DFT results

Within HSE, Ba1 O6 Pb1 Si2 in Cmcm is found to have a calculated minimum direct band gap of 5.64 eV.
Cu2 Se2 Si1 Te1 in Imm2 was studied in r²SCAN, where its calculated minimum direct band gap equals 0.48 eV.
Within HSE, Al10Ge2O19 in Cmc21 is found to have a calculated minimum direct band gap of 4.21 eV and a calculated band gap including spin-orbit coupling of 4.16 eV.
Au2O in Pn-3m (no spin) was studied in HSE, where its calculated minimum direct band gap equals 1.10 eV and its calculated density equals 12.81 g cm⁻³.
Within r²SCAN, Bi1 Lu1 O6 Sr2 in P2₁/c is found to have a calculated minimum direct band gap of 2.71 eV.
Within HSEsol, Cs1 Cu1 Se1 in Pmma is found to have a calculated minimum direct band gap of 2.43 eV, a calculated band gap including spin-orbit coupling of 2.39 eV, a calculated density of 4.70 g cm⁻³ and a decomposition energy (negative if stable) of 31 meV/atom.
Within HSE, F1 P5 Sr8 in P1 is found to have a calculated minimum direct band gap of 1.54 eV and a calculated band gap including spin-orbit coupling of 1.53 eV.
As measured, SiSe2 (phase not stated) has a band gap of 2.4 eV. Within HSE, silicon diselenide in Fdd2 is found to have a calculated minimum direct band gap of 3.27 eV and a calculated band gap including spin-orbit coupling of 3.11 eV.
Measurements on Sr3Al2O6 (Pa-3) find a band gap of 6.3 eV. Within HSE, tristrontium aluminate in I4/mmm is found to have a calculated minimum direct band gap of 3.87 eV and a calculated band gap including spin-orbit coupling of 3.65 eV.
CdSiN2 in Pna21 was studied in HSE, where its calculated minimum direct band gap equals 3.35 eV and its calculated band gap including spin-orbit coupling equals 2.80 eV.
Within HSE, Nb2 O8 Ti1 Zn1 in P2 is found to have a calculated minimum direct band gap of 4.27 eV, a calculated density of 5.37 g cm⁻³ and a decomposition energy (negative if stable) of 29 meV/atom.
In2 Ni1 O4 in Imma was studied in HSE, where its calculated minimum direct band gap equals 1.99 eV, its calculated density equals 6.74 g cm⁻³ and its decomposition energy (negative if stable) equals 35 meV/atom.
CaCd3S4 in P-43m was studied in HSE, where its calculated minimum direct band gap equals 2.73 eV and its calculated band gap including spin-orbit coupling equals 2.70 eV.
Within HSE, chalcopyrite BeSnAs₂ is found to have a calculated minimum direct band gap of 1.46 eV.
RhNbO4 in I41md was studied in HSE, where its calculated minimum direct band gap equals 2.51 eV and its calculated band gap including spin-orbit coupling equals 2.51 eV.
La6 O12 Ta1 in P1̄ was studied in PBE0, where its calculated minimum direct band gap equals 2.99 eV, its calculated density equals 6.60 g cm⁻³ and its decomposition energy (negative if stable) equals 52 meV/atom.